Simulation summary

We ran r2SCAN+rVV10 on rutile TiO2 with 3 Ta for Ti and 1 Li for Ti in 16 formula units (lowest arrangement found, stress-free, space group Cm, the ideal rutile cell's axes a ≤ b) (remark: not checked against measurements; the rutile cell can't hold a distortion that may lower it; functionals disagree on how polar it is; undoped rutile TiO2 comes out much too soft; includes local shifts around the defects) and found that its average polar shift of Ti in the a direction is 0.009 Å, its mean Ti polar displacement along the b axis is 0.009 Å and its c component of the average Ti polar displacement is 0.022 Å.
We ran r2SCAN+rVV10 on perovskite SrTiO3 with 1 Bi for Sr and 1 Na for Sr in 8 formula units (lowest arrangement found, stress-free, space group P1, pseudocubic axes a ≤ b ≤ c) (remark: not checked against measurements; functionals give different space groups; omits the quantum motion that keeps real SrTiO3 non-polar; includes local shifts around the defects) and found that its average polar shift of Ti in the a direction is 0.057 Å, its mean Ti polar displacement along the b axis is 0.008 Å and its c component of the average Ti polar displacement is 0.115 Å.
We ran r2SCAN+rVV10 on SrTiO3 (perovskite, 8 f.u. cell, 4 Ba in place of Sr) (one quasi-random cell, (111) film at 0% biaxial strain, space group Cc, pseudocubic axes a ≤ b ≤ c) (remark: not checked against measurements; for one orientation of the dopants; omits the quantum motion that keeps real SrTiO3 non-polar; includes local shifts around the defects) and found that its average polar shift of Ti in the a direction is 0.070 Å, its mean Ti polar displacement along the b axis is 0.077 Å and its c component of the average Ti polar displacement is 0.077 Å.
We ran DFT (PBEsol) on a Ruddlesden-Popper Sr5Ti4O13 supercell (2 f.u.) in which Ba replaces 2 of the Sr atoms (lowest arrangement found, stress-free, space group Cc, the ideal Ruddlesden-Popper cell's axes a ≤ b) (remark: not checked against measurements; functionals disagree on whether it's polar; includes local shifts around the defects) and found that its average polar shift of Ti in the a direction is 0.035 Å, its mean Ti polar displacement along the b axis is 0.035 Å and its c component of the average Ti polar displacement is 0.005 Å.
We ran r2SCAN+rVV10 on Ruddlesden-Popper Sr4Ti3O10 with 2 Ba for Sr in 2 formula units (lowest arrangement found, stress-free, space group Cm, the ideal Ruddlesden-Popper cell's axes a ≤ b) (remark: not checked against measurements; functionals disagree on whether it's polar; includes local shifts around the defects) and found that its average polar shift of Ti in the a direction is 0.012 Å, its mean Ti polar displacement along the b axis is 0.012 Å and its c component of the average Ti polar displacement is 0.004 Å.
When a (110) superlattice of perovskite BaTiO3 and BaSnO3 (3 and 1 cation planes in turn, stress-free, space group Pmm2, pseudocubic axes a ≤ b) is calculated with DFT (LDA) (remark: not checked against measurements), the average polar shift of Ti in the a direction is 0.000 Å, the mean Ti polar displacement along the b axis is 0.000 Å and the c component of the average Ti polar displacement is 0.142 Å.
We ran DFT (PBEsol) on BaTiO3 (perovskite, 8 f.u. cell, 4 Na in place of Ba, 4 Nb in place of Ti) (disorder modeled by one SQS, zero external stress, Cc space group, a ≤ b ≤ c in pseudocubic notation) (remark: not checked against measurements; includes local shifts around the defects) and found that its average polar shift of Ti in the a direction is 0.103 Å, its mean Ti polar displacement along the b axis is 0.115 Å and its c component of the average Ti polar displacement is 0.115 Å.
When a superlattice of alternating (110) layers of perovskite SrTiO3 and SrSnO3 (1/1 stacking of cation planes, fully relaxed cell, P21 symmetry, pseudocubic setting a ≤ b) is calculated with r2SCAN+rVV10 (remark: not checked against measurements; omits the quantum motion that keeps real SrTiO3 non-polar), the average polar shift of Ti in the a direction is 0.000 Å, the mean Ti polar displacement along the b axis is 0.000 Å, the c component of the average Ti polar displacement is 0.148 Å and the ionic polarization calculated from formal charges is 11.6 μC/cm2.